Computed values

Crystal, Symmetry, Theory, Remark, B/G, Speed of longitudinal sound waves [km/s], Shear wave velocity [km/s], Average sound velocity [km/s], Debye temperature θD [K], "κph,min [W/(m·K)]"
Y2CoRhC, P4/mmm, r2SCAN, "metallic, and in good metals electrons carry most of the heat", 2.04, 5.48, 2.99, 3.33, 383, 0.95
BaCo₂S₃, Cmcm, r2SCAN, -, 2.38, 3.65, 1.90, 2.12, 225, 0.53
ScIr₂Sn₂, Pmmn, r2SCAN, "metallic, and in good metals electrons carry most of the heat", 2.30, 4.58, 2.40, 2.69, 298, 0.73
Y₃PtAgAuIn₃, P6̄, r2SCAN, "metallic, and in good metals electrons carry most of the heat", 2.13, 4.05, 2.17, 2.43, 256, 0.59
C₈H₁₄INO₂Si, P2₁, r2SCAN+rVV10, -, 1.99, 3.07, 1.68, 1.88, 258, 0.76
C₂₈H₂₆Si₂, P1̄, r2SCAN+rVV10, -, 2.48, 3.49, 1.79, 2.00, 274, 0.83
NaPrP₂S₆, P2₁/c, r2SCAN, -, 2.11, 3.98, 2.15, 2.39, 251, 0.57
Sc₂CuSe, Cmcm, r2SCAN, "metallic, and in good metals electrons carry most of the heat", 1.92, 5.48, 3.04, 3.38, 377, 0.90
YCo₉Si₂, I4₁/amd, r2SCAN, "metallic, and in good metals electrons carry most of the heat", 2.71, 5.66, 2.81, 3.16, 408, 1.2
HoRh₃B, Pm3̄m, r2SCAN, "metallic, and in good metals electrons carry most of the heat", 2.08, 5.40, 2.93, 3.26, 400, 1.1
Hf₃Ni₂Au₃, P6̄2m, r2SCAN, "metallic, and in good metals electrons carry most of the heat", 2.64, 4.05, 2.03, 2.28, 264, 0.68
CrSb(SeO3)4, P21/c, r2SCAN+U, -, 1.43, 4.54, 2.73, 3.02, 370, 0.94
Ta₂VO₆, C2/m, r2SCAN+U, -, 1.91, 5.27, 2.93, 3.26, 417, 1.1
LiSr₃TaO₆, R3̄c, r2SCAN, -, 1.92, 5.43, 3.01, 3.36, 414, 1.1
CuC₂O₂N₂H₁₀Cl₂, P1̄, r2SCAN+rVV10, -, 1.76, 4.21, 2.39, 2.66, 378, 1.1
ScPd₂In₃, Pmc2₁, r2SCAN, "metallic, and in good metals electrons carry most of the heat", 3.37, 4.04, 1.86, 2.10, 230, 0.59